Calculated properties

formula & space group & theory & result \\
\hline
orthorhombic cesium chlorochromate & Pnma & r2SCAN shifted to the HSE06 gap & direct absorption edge (α = 1 μm⁻¹) 4.44 eV; theoretical offset of the absorption onset above the band gap 0.05 eV; direct absorption edge (α = 10 μm⁻¹) 4.57 eV; direct optical absorption coefficient α at λ = 589 nm 0.00 per μm; ideal solar conversion efficiency of a 0.5 micron thick PV cell without phonon-assisted absorption 0.0 % \\
NdPd2Si2 & I4/mmm & r²SCAN & minimum Si–Si interatomic distance 2.38 Å; minimum palladium–silicon bond distance d$_{min}$ 2.47 Å; minimum neodymium–silicon bond distance d$_{min}$ 3.21 Å \\
triclinic IrN$_2$Cl$_4$ & P$\bar{1}$ & r2SCAN+rVV10 & mean atomic volume 22 Å^3/atom \\
triclinic C$_{31}$H$_{16}$BF$_{13}$N$_2$ & P1 & HSE & theoretical smallest direct band-gap energy E$_g$,dir 2.04 eV; theoretical energy gap including spin-orbit interaction 2.04 eV \\